DFT results

Q: What does LAK on r2SCAN geometries give for an O atom (bonded to 2 Ga and 2 Zn; 3.62 Å from the defect) at interstitial H (charge -1; as H on metal; nearest metals Zn at 1.7 Å, In at 2.1 Å, Zn at 2.9 Å, Ga at 3.0 Å and In at 3.2 Å) in a-InGaZnO4 (remark: such values missed their lab check; a learned potential made the glass; usually not the lowest form at this charge; includes a lasting rearrangement of the glass)?
A: The ¹⁷O quadrupole coupling C_Q (eQV_zz/h) is 2.39 MHz.